Simulation summary

Compound; Space group; System; Functional; Total energy with respect to the Fm-3m structure [meV per atom]
SrHfF6; Fm-3m; started as R-3; GGA-PBEsol; 0.00